Computed values

Calculations on a (100) slab of C<sub>20</sub>H<sub>44</sub>Li<sub>2</sub>N<sub>4</sub> (P-1, no. 2) (top layer H (out of 3 H), then 2 H (out of 3 H) and CH) with r2SCAN+rVV10 yield a surface energy γ of 0.1 J/m^2.
Calculations on Se on As's site in In3AsSe6 (P-1) (in the growth that favours it most) with r2SCAN+rVV10 with HSE06 band edges yield a formation energy (charge +1, Fermi level at VBM) of 0.14 eV and a formation energy (charge -1, Fermi level at VBM) of 1.69 eV.